We ran HSE06 hybrid DFT on InGa2Se3 (space group C2/c) and found that its calculated lowest direct bandgap is 1.61 eV.
We ran HSE06 hybrid DFT on ClIZr (space group P-6m2) and found that its calculated lowest direct bandgap is 1.13 eV.
We ran HSE06 hybrid DFT on Li2CeI6 (space group P-31m) and found that its calculated lowest direct bandgap is 1.89 eV.
We ran HSE06 hybrid DFT on BiLi2S4Sb (space group C2) and found that its calculated lowest direct bandgap is 0.94 eV and its density is 4.62 g/cc.